Simulation summary

Boltzmann equation in r2SCAN+rVV10 run on Pb7Bi4Se13 (No. 12) finished: off-diagonal fraction κOD/κL at room temperature (BTE, r2SCAN) = 42.00 %, lattice thermal conductivity anisotropy ratio κ_max/κ_min at room temperature (BTE, r2SCAN) = 2.59, smallest eigenvalue of the κL tensor at room temperature (r2SCAN-BTE) = 0.36 W m⁻¹ K⁻¹, mean fractional phonon linewidth at room temperature from r²SCAN Boltzmann transport calculations = 6.30 %, average lattice thermal conductivity at room temperature from the Boltzmann transport equation with r2SCAN = 0.64 W m⁻¹ K⁻¹
Boltzmann equation in r2SCAN run on AgCuB2Se4 (No. 17) finished: off-diagonal fraction κOD/κL at room temperature (BTE, r2SCAN) = 38.67 %, lattice thermal conductivity anisotropy ratio κ_max/κ_min at room temperature (BTE, r2SCAN) = 1.13, smallest eigenvalue of the κL tensor at room temperature (r2SCAN-BTE) = 0.90 W m⁻¹ K⁻¹, mean fractional phonon linewidth at room temperature from r²SCAN Boltzmann transport calculations = 2.87 %, average lattice thermal conductivity at room temperature from the Boltzmann transport equation with r2SCAN = 0.95 W m⁻¹ K⁻¹
Boltzmann equation in r2SCAN+D4 run on GeTe (Pnma) finished: off-diagonal fraction κOD/κL at room temperature (BTE, r2SCAN) = 2.02 %, average lattice thermal conductivity at room temperature from the Boltzmann transport equation with r2SCAN = 3.02 W m⁻¹ K⁻¹, mean phonon Γ/ω (r2SCAN+vdW, 300 K) = 1.1 %, lattice thermal conductivity along the least conductive direction at room temperature (dispersion-corrected r2SCAN) = 0.87 W m⁻¹ K⁻¹, lattice thermal conductivity anisotropy ratio κ_max/κ_min at room temperature (BTE, r2SCAN) = 6.83 [experimental value: GeTe (R3m): thermal conductivity 3 W/(m K) (1e+21 carriers per cm³, 300 K, lattice part, pristine, p-type)]
Boltzmann equation in r2SCAN+rVV10 run on monoclinic As2Se3 finished: off-diagonal fraction κOD/κL at room temperature (BTE, r2SCAN) = 4.00 %, lattice thermal conductivity anisotropy κ_max/κ_min at room temperature (dispersion-corrected r2SCAN) = 4.8, smallest eigenvalue of the κL tensor at room temperature (r2SCAN-BTE) = 0.69 W m⁻¹ K⁻¹, mean phonon Γ/ω (r2SCAN+vdW, 300 K) = 1.2 %, average lattice thermal conductivity at room temperature from the Boltzmann transport equation with r2SCAN = 1.90 W m⁻¹ K⁻¹ [experimental value: As2Se3 (amorphous): thermal conductivity 0.24 W/(m K)]
Boltzmann equation in r2SCAN+rVV10 run on KNa3InGa3BiSb15 (Pm) finished: off-diagonal fraction κOD/κL at room temperature (BTE, r2SCAN) = 17.00 %, lattice thermal conductivity anisotropy ratio κ_max/κ_min at room temperature (BTE, r2SCAN) = 3.85, mean fractional phonon linewidth at room temperature from r²SCAN Boltzmann transport calculations = 4.00 %, average lattice thermal conductivity at room temperature from the Boltzmann transport equation with r2SCAN = 0.69 W m⁻¹ K⁻¹
Boltzmann equation in r2SCAN run on ZnGeTeO6 (No. 149) finished: off-diagonal fraction κOD/κL at room temperature (BTE, r2SCAN) = 3.20 %, lattice thermal conductivity anisotropy ratio κ_max/κ_min at room temperature (BTE, r2SCAN) = 1.62, smallest eigenvalue of the κL tensor at room temperature (r2SCAN-BTE) = 5.52 W m⁻¹ K⁻¹, mean fractional phonon linewidth at room temperature from r²SCAN Boltzmann transport calculations = 1.61 %, average lattice thermal conductivity at room temperature (r2SCAN) = 7.8 W m⁻¹ K⁻¹
Boltzmann equation in r2SCAN run on Li3Be3As2P (No. 63) finished: off-diagonal fraction κOD/κL at room temperature (BTE, r2SCAN) = 12.46 %, κL,max/κL,min (r2SCAN, 300 K) = 3.2, smallest principal value of the lattice thermal conductivity tensor at room temperature calculated with the r²SCAN functional = 1.19 W m⁻¹ K⁻¹, average frequency-normalised phonon broadening at room temperature at the r2SCAN level = 5.2 %, average lattice thermal conductivity at room temperature from the Boltzmann transport equation with r2SCAN = 2.88 W m⁻¹ K⁻¹
Boltzmann equation in r2SCAN run on CrRh3O6 (No. 7) finished: off-diagonal fraction κOD/κL at room temperature (BTE, r2SCAN) = 1.00 %, mean fractional phonon linewidth at room temperature from r²SCAN Boltzmann transport calculations = 0.50 %
Boltzmann equation in r2SCAN run on FeSi2 (No. 64) finished: off-diagonal fraction κOD/κL at room temperature (BTE, r2SCAN) = 3.00 %, lattice thermal conductivity anisotropy ratio κ_max/κ_min at room temperature (BTE, r2SCAN) = 1.02, smallest eigenvalue of the κL tensor at room temperature (r2SCAN-BTE) = 26.59 W m⁻¹ K⁻¹, mean fractional phonon linewidth at room temperature from r²SCAN Boltzmann transport calculations = 0.30 %, average lattice thermal conductivity at room temperature from the Boltzmann transport equation with r2SCAN = 26.91 W m⁻¹ K⁻¹ [experimental value: thermal conductivity 12.2 W/(m K) (polycrystal, 293 K)]
Boltzmann equation in r2SCAN run on CaAl2Si2O8 (No. 165) finished: off-diagonal fraction κOD/κL at room temperature (BTE, r2SCAN) = 4.35 %, lattice thermal conductivity anisotropy ratio κ_max/κ_min at room temperature (BTE, r2SCAN) = 1.72, smallest eigenvalue of the κL tensor at room temperature (r2SCAN-BTE) = 6.37 W m⁻¹ K⁻¹, average frequency-normalised phonon broadening at room temperature at the r2SCAN level = 1.0 %, average lattice thermal conductivity at room temperature from the Boltzmann transport equation with r2SCAN = 9.45 W m⁻¹ K⁻¹ [experimental value: CaAl2Si2O8 (anorthite, P-1): thermal conductivity 1.69 W/(m K) (293 K)]
Boltzmann equation in r2SCAN run on ScGaO3 (No. 185) finished: off-diagonal fraction κOD/κL at room temperature (BTE, r2SCAN) = 6.24 %, κL,max/κL,min (r2SCAN, 300 K) = 1, smallest principal value of the lattice thermal conductivity tensor at room temperature calculated with the r²SCAN functional = 12.78 W m⁻¹ K⁻¹, average frequency-normalised phonon broadening at room temperature at the r2SCAN level = 1.7 %, average lattice thermal conductivity at room temperature from the Boltzmann transport equation with r2SCAN = 12.94 W m⁻¹ K⁻¹
Boltzmann equation in r2SCAN run on Li2ScMgSnSb (P3m1) finished: off-diagonal fraction κOD/κL at room temperature (BTE, r2SCAN) = 8.25 %, mean fractional phonon linewidth at room temperature from r²SCAN Boltzmann transport calculations = 3.92 %